{"compound": "amorphous In-Ga-Zn-O (In:Ga:Zn = 2:1:2)", "system": "H atom (neighbours Zn at 1.65 Å (which has 3 O), Zn at 1.67 Å (3 O); nearest O at 2.63 and 2.78 Å) at an O vacancy holding one H (charge +1; as H on metal; the missing O was bonded to 1 Ga and 3 Zn; nearest metals Zn at 2.0 Å, Zn at 2.2 Å, Ga at 2.3 Å, Zn at 2.7 Å and Zn at 3.3 Å)", "method": "LAK on r²SCAN geometries", "remark": "such values missed their lab check, which had only other elements; a learned potential made the glass", "²H C_Q [MHz]": 0.080, "asymmetry parameter η of the electric field gradient tensor": 0.23}
{"compound": "amorphous In-Ga-Zn-O (In:Ga:Zn = 1:4:1)", "system": "H atom (neighbours Zn at 1.62 Å (which has 3 O), Ga at 1.68 Å (4 O); nearest O at 2.56 and 2.56 Å) at an O vacancy holding one H (charge +1; as H on metal; the missing O was bonded to 2 Ga and 1 Zn; nearest metals Zn at 1.6 Å, Ga at 1.7 Å, Ga at 3.1 Å, Ga at 3.1 Å and Ga at 3.3 Å)", "method": "DFT (r2SCAN)", "remark": "such values missed their lab check, which had only other elements; a learned potential made the glass", "²H C_Q [MHz]": 0.110, "asymmetry parameter η of the electric field gradient tensor": 0.02}
{"compound": "amorphous Ga-Zn-O with Ga:Zn = 5:1", "system": "H atom (neighbours Ga at 1.58 Å (which has 3 O), Ga at 2.13 Å (4 O); nearest O at 2.35 and 2.74 Å) at an O vacancy holding one H (charge +1; as H on metal; the missing O was bonded to 3 Ga; nearest metals Ga at 1.9 Å, Ga at 2.0 Å, Ga at 2.1 Å, Ga at 3.0 Å and Ga at 3.5 Å)", "method": "LAK on r²SCAN geometries", "remark": "such values missed their lab check, which had only other elements; a learned potential made the glass", "²H C_Q [MHz]": 0.086, "asymmetry parameter η of the electric field gradient tensor": 0.16}
{"compound": "amorphous In-Zn-O with In:Zn = 2:1", "system": "H atom (neighbours In at 1.85 Å (which has 4 O), In at 1.89 Å (5 O); nearest O at 2.62 and 2.68 Å; H at 2.26 Å) at an O vacancy holding two H (charge 0; as two H on metals; the missing O was bonded to 2 In and 2 Zn; nearest metals Zn at 2.1 Å, In at 2.3 Å, In at 2.5 Å, In at 3.0 Å and Zn at 3.3 Å)", "method": "DFT (r2SCAN)", "remark": "such values missed their lab check, which had only other elements; a learned potential made the glass; includes a lasting rearrangement of the glass", "²H C_Q [MHz]": 0.053, "asymmetry parameter η of the electric field gradient tensor": 0.52}
{"compound": "amorphous In-Ga-Zn oxide (In:Ga:Zn = 4:2:3)", "system": "H atom (neighbours Ga at 1.67 Å (which has 2 O), Zn at 1.84 Å (3 O); nearest O at 2.73 and 2.77 Å) at an O vacancy holding two H (charge 0; as two H on metals; the missing O was bonded to 1 In, 1 Ga and 2 Zn; nearest metals Ga at 1.6 Å, Zn at 1.9 Å, In at 2.5 Å, Zn at 2.7 Å and Zn at 3.4 Å)", "method": "HSE06 on r²SCAN geometries", "remark": "such values missed their lab check, which had only other elements; a learned potential made the glass", "²H C_Q [MHz]": 0.050, "asymmetry parameter η of the electric field gradient tensor": 0.56}
{"compound": "amorphous In-Ga-Zn-O (In:Ga:Zn = 2:3:1)", "system": "H atom (of a hydroxyl; nearest O at 0.989 and 1.70 Å; its O has Ga at 1.87 Å (which has 4 O), In at 2.19 Å (6 O)) at interstitial H (charge -1; as a hydroxyl; nearest metals Ga at 2.5 Å, In at 2.7 Å, In at 2.8 Å, In at 3.0 Å and Ga at 3.0 Å)", "method": "DFT (r2SCAN)", "remark": "such values missed their lab check, which had only other elements; a learned potential made the glass; it may ionize in a larger cell; metals trap two of the electrons, and in HSE06 such forms are almost never as stable as charge +1", "²H C_Q [MHz]": 0.216, "asymmetry parameter η of the electric field gradient tensor": 0.06}
{"compound": "amorphous In-Ga-O with In:Ga = 1:2", "system": "H atom (neighbours Ga at 1.59 Å (which has 4 O); nearest O at 2.41 and 2.52 Å; H at 2.29 Å) at an O vacancy holding two H (charge 0; as two H on metals; the missing O was bonded to 3 Ga; nearest metals Ga at 1.9 Å, Ga at 2.3 Å, Ga at 2.4 Å, Ga at 2.9 Å and Ga at 3.0 Å)", "method": "LAK on r²SCAN geometries", "remark": "such values missed their lab check, which had only other elements; a learned potential made the glass", "²H C_Q [MHz]": 0.065, "asymmetry parameter η of the electric field gradient tensor": 0.27}
{"compound": "amorphous In-Ga-Zn oxide (In:Ga:Zn = 1:3:6)", "system": "H atom (neighbours Zn at 1.68 Å (which has 4 O), Zn at 1.80 Å (3 O); nearest O at 2.28 and 2.40 Å; H at 1.286 Å) at two interstitial H from a split H2 (charge 0; as one H on metal and a hydroxyl; the metals nearest to either H are Zn at 1.7 Å, Zn at 1.8 Å, Ga at 2.3 Å, Zn at 2.5 Å and In at 2.7 Å)", "method": "DFT (r2SCAN)", "remark": "such values missed their lab check, which had only other elements; a learned potential made the glass; the sign means little, as η is near 1", "²H C_Q [MHz]": -0.048, "asymmetry parameter η of the electric field gradient tensor": 0.90}
{"compound": "amorphous In-Zn oxide (In:Zn = 1:5)", "system": "H atom (neighbours Zn at 1.66 Å (which has 3 O), Zn at 1.68 Å (3 O); nearest O at 2.60 and 2.76 Å) at interstitial H (charge -1; as H on metal; nearest metals Zn at 1.7 Å, Zn at 1.7 Å, Zn at 2.9 Å, Zn at 3.1 Å and Zn at 3.2 Å)", "method": "LAK on r²SCAN geometries", "remark": "such values missed their lab check, which had only other elements; a learned potential made the glass; usually not the lowest form at this charge", "²H C_Q [MHz]": 0.058, "asymmetry parameter η of the electric field gradient tensor": 0.56}
{"compound": "amorphous Ga-Zn oxide (Ga:Zn = 2:1)", "system": "H atom (neighbours Ga at 1.58 Å (which has 3 O), Zn at 1.90 Å (3 O); nearest O at 2.49 and 2.65 Å) at an O vacancy with one H 4.1 Å away (charge -1; as H on metal; the missing O was bonded to 2 Ga and 1 Zn; the metals nearest to the vacant site are Zn at 1.3 Å, Ga at 1.4 Å, Ga at 2.5 Å, Ga at 3.3 Å and Ga at 3.7 Å)", "method": "LAK on r²SCAN geometries", "remark": "such values missed their lab check, which had only other elements; a learned potential made the glass; metals trap two of the electrons; includes a lasting rearrangement of the glass", "²H C_Q [MHz]": 0.074, "asymmetry parameter η of the electric field gradient tensor": 0.23}
{"compound": "amorphous In-Ga oxide (In:Ga = 1:5)", "system": "H atom (neighbours Ga at 1.54 Å (which has 3 O); nearest O at 2.38 and 2.45 Å) at interstitial H (charge -1; as H on metal; nearest metals Ga at 1.5 Å, In at 2.5 Å, Ga at 2.8 Å, Ga at 2.9 Å and Ga at 3.2 Å)", "method": "HSE06 on r²SCAN geometries", "remark": "such values missed their lab check, which had only other elements; a learned potential made the glass; usually not the lowest form at this charge", "²H C_Q [MHz]": 0.080, "asymmetry parameter η of the electric field gradient tensor": 0.13}
{"compound": "amorphous In-Ga-Zn-O (In:Ga:Zn = 4:1:1)", "system": "H atom (of a hydroxyl; nearest O at 0.969 and 2.60 Å; its O has Zn at 2.06 Å (which has 4 O), Zn at 2.18 Å (4 O), In at 2.35 Å (6 O)) at an O vacancy holding two H (charge +2; as one H on metal and a hydroxyl; the missing O was bonded to 3 In and 1 Zn; nearest metals In at 2.1 Å, In at 2.3 Å, Zn at 2.3 Å, In at 2.6 Å and Ga at 3.3 Å)", "method": "DFT (r2SCAN)", "remark": "such values missed their lab check, which had only other elements; a learned potential made the glass", "²H C_Q [MHz]": 0.300, "asymmetry parameter η of the electric field gradient tensor": 0.02}
{"compound": "amorphous In-Ga-Zn-O (In:Ga:Zn = 2:1:3)", "system": "H atom (neighbours Zn at 1.61 Å (which has 3 O), In at 1.85 Å (5 O); nearest O at 2.39 and 2.66 Å) at interstitial H (charge -1; as H on metal; nearest metals Zn at 1.6 Å, In at 1.9 Å, In at 3.1 Å, In at 3.3 Å and Zn at 3.5 Å)", "method": "DFT (r2SCAN)", "remark": "such values missed their lab check, which had only other elements; a learned potential made the glass; usually not the lowest form at this charge", "²H C_Q [MHz]": 0.089, "asymmetry parameter η of the electric field gradient tensor": 0.10}
{"compound": "amorphous In-Ga-O with In:Ga = 3:1", "system": "H atom (of a hydroxyl; nearest O at 0.981 and 1.97 Å; its O has In at 2.29 Å (which has 6 O), In at 2.40 Å (6 O), In at 2.44 Å (6 O)) at interstitial H (charge +1; as a hydroxyl; nearest metals In at 2.5 Å, In at 2.7 Å, In at 2.9 Å, In at 3.2 Å and In at 3.3 Å)", "method": "LAK on r²SCAN geometries", "remark": "such values missed their lab check, which had only other elements; a learned potential made the glass", "²H C_Q [MHz]": 0.250, "asymmetry parameter η of the electric field gradient tensor": 0.07}
{"compound": "amorphous Ga-Zn oxide (Ga:Zn = 1:5)", "system": "H atom (neighbours Ga at 1.62 Å (which has 3 O), Zn at 1.90 Å (3 O); nearest O at 2.78 and 2.78 Å) at an O vacancy holding one H (charge -1; as H on metal; the missing O was bonded to 2 Ga and 1 Zn; nearest metals Ga at 1.6 Å, Zn at 2.0 Å, Ga at 2.9 Å, Zn at 3.0 Å and Zn at 3.3 Å)", "method": "LAK on r²SCAN geometries", "remark": "such values missed their lab check, which had only other elements; a learned potential made the glass; metals trap two of the electrons, and in HSE06 such forms are almost never as stable as charge +1", "²H C_Q [MHz]": 0.066, "asymmetry parameter η of the electric field gradient tensor": 0.28}
{"compound": "amorphous Ga-Zn oxide (Ga:Zn = 1:1)", "system": "H atom (neighbours Ga at 1.54 Å (which has 3 O); nearest O at 2.87 and 2.88 Å) at an O vacancy holding two H (charge 0; as two H on metals; the missing O was bonded to 2 Ga and 1 Zn; nearest metals Ga at 1.7 Å, Ga at 2.9 Å, Ga at 3.1 Å, Zn at 3.6 Å and Ga at 3.7 Å)", "method": "HSE06 on r²SCAN geometries", "remark": "such values missed their lab check, which had only other elements; a learned potential made the glass; includes a lasting rearrangement of the glass", "²H C_Q [MHz]": 0.081, "asymmetry parameter η of the electric field gradient tensor": 0.04}
{"compound": "amorphous Ga-Zn-O with Ga:Zn = 1:2", "system": "H atom (of a hydroxyl; nearest O at 0.990 and 1.73 Å; its O has Zn at 1.96 Å (which has 4 O), Zn at 2.02 Å (4 O), Zn at 2.27 Å (4 O)) at interstitial H (charge +1; as a hydroxyl; nearest metals Zn at 2.3 Å, Zn at 2.5 Å, Ga at 2.6 Å, Zn at 2.8 Å and Ga at 2.9 Å)", "method": "DFT (r2SCAN)", "remark": "such values missed their lab check, which had only other elements; a learned potential made the glass; includes a lasting rearrangement of the glass", "²H C_Q [MHz]": 0.221, "asymmetry parameter η of the electric field gradient tensor": 0.01}
{"compound": "amorphous In-Ga-Zn-O (In:Ga:Zn = 1:1:2)", "system": "H atom (of a hydroxyl; nearest O at 0.967 and 2.35 Å; its O has In at 2.18 Å (which has 6 O), In at 2.19 Å (6 O)) at an O vacancy holding two H (charge +2; as one H on metal and a hydroxyl; the missing O was bonded to 1 Ga and 2 Zn; nearest metals Ga at 1.9 Å, Zn at 2.0 Å, Zn at 2.5 Å, Ga at 3.3 Å and Zn at 3.4 Å)", "method": "DFT (r2SCAN)", "remark": "such values missed their lab check, which had only other elements; a learned potential made the glass", "²H C_Q [MHz]": 0.300, "asymmetry parameter η of the electric field gradient tensor": 0.03}
{"compound": "amorphous In-Zn-O with In:Zn = 1:1", "system": "H atom (of a hydroxyl; nearest O at 1.020 and 1.58 Å; its O has In at 2.20 Å (which has 6 O), In at 2.22 Å (6 O), In at 2.37 Å (6 O)) at interstitial H (charge -1; as a hydroxyl; nearest metals In at 2.5 Å, In at 2.5 Å, In at 2.7 Å, Zn at 2.8 Å and In at 2.9 Å)", "method": "HSE06 on r²SCAN geometries", "remark": "such values missed their lab check, which had only other elements; a learned potential made the glass; it may ionize in a larger cell; metals trap two of the electrons, and in HSE06 such forms are almost never as stable as charge +1", "²H C_Q [MHz]": 0.152, "asymmetry parameter η of the electric field gradient tensor": 0.01}
{"compound": "amorphous In-Ga-Zn-O (In:Ga:Zn = 3:2:1)", "system": "H atom (neighbours In at 1.78 Å (which has 5 O), In at 2.17 Å (5 O); nearest O at 2.21 and 2.50 Å) at interstitial H (charge -1; as H on metal; nearest metals In at 1.8 Å, In at 2.2 Å, Zn at 2.8 Å, In at 3.2 Å and Ga at 3.4 Å)", "method": "LAK on r²SCAN geometries", "remark": "such values missed their lab check, which had only other elements; a learned potential made the glass; usually not the lowest form at this charge", "²H C_Q [MHz]": 0.051, "asymmetry parameter η of the electric field gradient tensor": 0.36}
{"compound": "Ga₂O₃ in the amorphous phase", "system": "H atom (neighbours Ga at 1.62 Å (which has 4 O), Ga at 1.78 Å (3 O); nearest O at 2.40 and 2.46 Å; H at 2.18 Å) at an O vacancy holding two H (charge 0; as two H on metals; the missing O was bonded to 3 Ga; nearest metals Ga at 1.6 Å, Ga at 2.0 Å, Ga at 2.1 Å, Ga at 3.0 Å and Ga at 3.6 Å)", "method": "LAK on r²SCAN geometries", "remark": "such values missed their lab check, which had only other elements; a learned potential made the glass", "²H C_Q [MHz]": 0.081, "asymmetry parameter η of the electric field gradient tensor": 0.24}
{"compound": "amorphous In-Ga-Zn-O (In:Ga:Zn = 1:3:2)", "system": "H atom (neighbours Ga at 1.82 Å (which has 4 O), In at 2.10 Å (5 O); nearest O at 2.35 and 2.55 Å) at interstitial H (charge -1; as H on metal; nearest metals Ga at 1.8 Å, In at 2.1 Å, Ga at 2.5 Å, Zn at 2.6 Å and Ga at 2.6 Å)", "method": "LAK on r²SCAN geometries", "remark": "such values missed their lab check, which had only other elements; a learned potential made the glass; usually not the lowest form at this charge", "²H C_Q [MHz]": 0.024, "asymmetry parameter η of the electric field gradient tensor": 0.80}
{"compound": "amorphous In-Zn oxide (In:Zn = 1:3)", "system": "H atom (of a hydroxyl; nearest O at 0.972 and 2.09 Å; its O has Zn at 2.00 Å (which has 4 O), Zn at 2.08 Å (4 O), Zn at 2.10 Å (4 O)) at interstitial H (charge -1; as a hydroxyl; nearest metals In at 2.5 Å, Zn at 2.5 Å, Zn at 2.6 Å, Zn at 2.6 Å and Zn at 2.7 Å)", "method": "DFT (r2SCAN)", "remark": "such values missed their lab check, which had only other elements; a learned potential made the glass; it may ionize in a larger cell; metals trap two of the electrons, and in HSE06 such forms are almost never as stable as charge +1; includes a lasting rearrangement of the glass", "²H C_Q [MHz]": 0.273, "asymmetry parameter η of the electric field gradient tensor": 0.05}
{"compound": "amorphous In-Zn-O with In:Zn = 5:1", "system": "H atom (of a hydroxyl; nearest O at 0.983 and 1.77 Å; its O has In at 2.18 Å (which has 6 O), In at 2.19 Å (5 O), In at 2.32 Å (6 O)) at interstitial H (charge +1; as a hydroxyl; nearest metals Zn at 2.3 Å, In at 2.4 Å, In at 2.4 Å, In at 2.6 Å and In at 3.7 Å)", "method": "LAK on r²SCAN geometries", "remark": "such values missed their lab check, which had only other elements; a learned potential made the glass", "²H C_Q [MHz]": 0.235, "asymmetry parameter η of the electric field gradient tensor": 0.03}